| compound | symmetry | method | shear modulus [GPa] | Young's modulus [GPa] |
|---|---|---|---|---|
| NaRu(OH)$_6$ | R$\bar{3}$, #148 | r²SCAN+rVV10 | 31 | 78 |